Calculated properties

[r²SCAN+rVV10] copper palladium telluride (Cu2Pd3Te4) (No. 166): density = 8.55 g/cm³, energy above competing phases = 52 meV/atom, cohesive energy = 3.74 eV/atom, states at Fermi level = 0.47 per eV per atom